Simulation summary

FeCo6Pd in Pmm2 / EAM (force field) / bulk modulus 172 GPa
hcp Ni in P6₃/mmc / r²SCAN / bulk modulus 210 GPa; vs lab value: Ni (phase not stated): bulk modulus 186.2 GPa (single crystal, 140 K, cubic, derived from single-crystal elastic constants)
ordered GaSb₀.₂₅P₀.₇₅ in P6₃mc / PET-OMat-S (machine-learned potential) / bulk modulus 64 GPa
MnNbRh2 in P4/mmm / GGA-PBEsol / bulk modulus 219 GPa
CoPd₃Ni₄ in I4/mmm / r²SCAN / bulk modulus 197 GPa
Ba₂RuCdN in P4/mmm, using the Ba₂RuZnN cell parameters / r²SCAN / bulk modulus 66 GPa
Ga₆AsBi₅ in R3 / PET-OMAD-S (machine-learned potential) / bulk modulus 42 GPa
Sc₆Ru₃Pd₂ in Immm / HSE / bulk modulus 123 GPa
YZrGe in P4/nmm / r²SCAN / bulk modulus 87 GPa
TlHCl₂ in P2₁/m / rev-vdW-DF2 / bulk modulus 8 GPa
LaCoAs in I4₁md / SevenNet-l3i5 (machine-learned potential) / bulk modulus 91 GPa
MgZnSeTe in Pmm2 / PET-MAD-S 1.6 (machine-learned potential) / bulk modulus 46 GPa
SrCaSnGeSe4 in P-1 / PET-OMAD-S (machine-learned potential) / bulk modulus 39 GPa
Ca₃Ta₂O₃Te₄ in P6₃ / GGA-PBEsol / bulk modulus 54 GPa
FeAg₉Zn₂ in P4/mmm / PET-OMat-S (machine-learned potential) / bulk modulus 91 GPa
Co₃Pd₂Si₅ in P4/mmm / r²SCAN (remark: doubtful: the cells may be in different spin or electronic states, so their differences needn't come from the stated change) / bulk modulus 203 GPa
HgSiS in P3m1 / r2SCAN+rVV10 / bulk modulus 27 GPa
Ba₃ZnS₄ in R3̄c / MACE-MPA-0 (machine-learned potential) / bulk modulus 37 GPa
TaCoNi in Cmcm / r²SCAN / bulk modulus 250 GPa
RhCo₂Ir₂Al₅ in P4/mmm / r²SCAN / bulk modulus 217 GPa
La₂HfSn₂ in Immm / SevenNet-l3i5 (machine-learned potential) / bulk modulus 54 GPa
Ta2Cr in I4/mmm / DFT-LDA / bulk modulus 245 GPa
Fe₃Pt₂PdNi₆ in Pmm2 / EAM (force field) / bulk modulus 168 GPa
Ga₂SnI₆ in R3 / SevenNet-0+D3(BJ) (machine-learned potential) / bulk modulus 14 GPa
LaZrN₂ in P4/mmm / r²SCAN / bulk modulus 180 GPa
Ti₂Rh₂Co₂ZnAl in Fmm2 / SevenNet-l3i5 (machine-learned potential) / bulk modulus 181 GPa
V3MoC4 in P4/mmm / GGA-PBEsol / bulk modulus 335 GPa
ordered Ba₀.₅Ca₀.₅Te in P4/mmm, using the BaSrTe₂ cell parameters / r²SCAN / bulk modulus 26 GPa
Sc₃Ti₅C₈ in R3̄m / PET-OMat-S (machine-learned potential) / bulk modulus 202 GPa
ZnTiCl6 in Fm-3m / PET-MAD-S 1.6 (machine-learned potential) / bulk modulus 46 GPa
RuCu₆Pd₂ in Immm / PET-OMat-S (machine-learned potential) / bulk modulus 165 GPa
PtCd3 in I4/mmm / HSE / bulk modulus 104 GPa